Computed values

| Crystal | Theory | Remark | Allen–Feldman thermal conductivity κ_AF at T = 100 K [W/(m K)] | Allen–Feldman thermal conductivity κ_AF at T = 150 K [W/(m K)] | Allen–Feldman thermal conductivity κ_AF at T = 200 K [W/(m K)] | Allen–Feldman thermal conductivity κ_AF at T = 250 K [W/(m K)] | Allen–Feldman thermal conductivity κ_AF at T = 400 K [W/(m K)] | Allen–Feldman thermal conductivity κ_AF at T = 500 K [W/(m K)] |
|---|---|---|---|---|---|---|---|---|
| melt-quenched amorphous S0.62Ga0.2Ge0.18 | r2SCAN+rVV10 | a learned potential made the glass; this method failed its lab check; its conductivities tend to be low | 0.207 | 0.237 | 0.253 | 0.263 | 0.275 | 0.278 |